Simulation summary

We ran r2SCAN+rVV10 on co-substituted orthorhombic Hf0.5Zr0.5O2 (space group Pbcn, No. 60) with 3.12% La occupancy of the cation sites and 1.56% F occupancy of the anion sites (stress-free, one quasi-random Zr16Hf15LaO63F cell) and found that its La effective coordination number is 6.2, its average bond length of La is 2.366 angstrom, its Hf effective coordination number is 5.8, its average bond length of Hf is 2.082 angstrom, its Zr effective coordination number is 5.7 and its average bond length of Zr is 2.096 angstrom.

We ran r2SCAN+rVV10 on tetragonal (P42/nmc) Hf0.5Zr0.5O2 with La on 6.25% of the cation sites, Gd on 6.25% of the cation sites and compensating vacancies on 3.12% of the O sites (stress-free, one quasi-random Hf14Zr14La2Gd2O62 cell) and found that its La effective coordination number is 7.8, its average bond length of La is 2.438 angstrom, its Hf effective coordination number is 6.6, its average bond length of Hf is 2.137 angstrom, its Zr effective coordination number is 6.9 and its average bond length of Zr is 2.161 angstrom.

When dual cation-doped m-ZrO2 (P21/c) with La on 3.12% and Sc on 3.12% of cation sites and charge-compensating vacancies on 1.56% of O sites (stress-free, one quasi-random Zr30LaScO63 cell) is calculated with r2SCAN+rVV10, the La effective coordination number is 5.8, the average bond length of La is 2.364 angstrom, the Zr effective coordination number is 6.6, the average bond length of Zr is 2.139 angstrom, the Sc effective coordination number is 6.6 and the average bond length of Sc is 2.160 angstrom.

When monoclinic (P21/c) ZrO2 with La on 3.12% of the cation sites and H on 1.56% of the anion sites (stress-free, one quasi-random Zr31LaO63H cell) is calculated with r2SCAN+rVV10, the La effective coordination number is 6.7, the average bond length of La is 2.336 angstrom, the Zr effective coordination number is 6.7, the average bond length of Zr is 2.142 angstrom, the O effective coordination number is 3.4 and the average bond length of O is 2.146 angstrom.

When La,Ta-codoped polar orthorhombic Hf0.5Zr0.5O2 (Pca2₁) with 6.25% La and 6.25% Ta on the cation sites (clamped to the polar phase's (001) plane at -2% biaxial strain, in its own lowest orientation, one quasi-random Hf14Zr14La2Ta2O64 cell) is calculated with r2SCAN+rVV10, the La effective coordination number is 6.8, the average bond length of La is 2.366 angstrom, the Hf effective coordination number is 6.7, the average bond length of Hf is 2.132 angstrom, the Zr effective coordination number is 6.7 and the average bond length of Zr is 2.145 angstrom.

When La,Ta-codoped polar orthorhombic ZrO2 (Pca2₁) with 6.25% La and 6.25% Ta on the cation sites (clamped to the polar phase's (001) plane at 0% biaxial strain, in its own lowest orientation, one quasi-random Zr28La2Ta2O64 cell) is calculated with r2SCAN+rVV10, the La effective coordination number is 6.9, the average bond length of La is 2.376 angstrom, the Zr effective coordination number is 6.7, the average bond length of Zr is 2.148 angstrom, the Ta effective coordination number is 6.5 and the average bond length of Ta is 2.044 angstrom.

We ran r2SCAN+rVV10 on Pbca-type antipolar HfO2 with a cation-site La fraction of 12.5% and a compensating O-site vacancy fraction of 3.12%, dopants filled successively into adjacent cation planes normal to the polar-phase b axis (stress-free, Hf28La4O62 cell) and found that its La effective coordination number is 6.8, its average bond length of La is 2.395 angstrom, its Hf effective coordination number is 6.6, its average bond length of Hf is 2.132 angstrom, its O effective coordination number is 3.3 and its average bond length of O is 2.144 angstrom.

We ran r2SCAN+rVV10 on La-doped Pbcn HfO2 with 6.25% of the cation sites substituted, charge-compensating vacancies on 1.56% of the O sites and additional uncompensated vacancies on 1.56% of the O sites (stress-free, one quasi-random Hf30La2O62 cell) and found that its La effective coordination number is 5.9, its average bond length of La is 2.389 angstrom, its Hf effective coordination number is 5.6, its average bond length of Hf is 2.078 angstrom, its O effective coordination number is 2.8 and its average bond length of O is 2.084 angstrom.

When Pca2₁ ZrO2 with 12.5% La on cation sites, compensated by vacancies on 3.12% of O sites (clamped to the polar phase's (111) plane at 0% biaxial strain, in its own lowest orientation, one quasi-random Zr28La4O62 cell) is calculated with r2SCAN+rVV10 (remark: the best-oriented polar phase is strongly distorted), the La effective coordination number is 7.3, the average bond length of La is 2.430 angstrom, the Zr effective coordination number is 6.5, the average bond length of Zr is 2.146 angstrom, the O effective coordination number is 3.3 and the average bond length of O is 2.162 angstrom.

When La/P co-doped orthorhombic Pbcn HfO2 with 3.12% La and 3.12% P on the cation sites (stress-free, one quasi-random Hf30LaPO64 cell) is calculated with r2SCAN+rVV10, the La effective coordination number is 6.5, the average bond length of La is 2.391 angstrom, the Hf effective coordination number is 5.6, the average bond length of Hf is 2.076 angstrom, the P effective coordination number is 3.9 and the average bond length of P is 1.552 angstrom.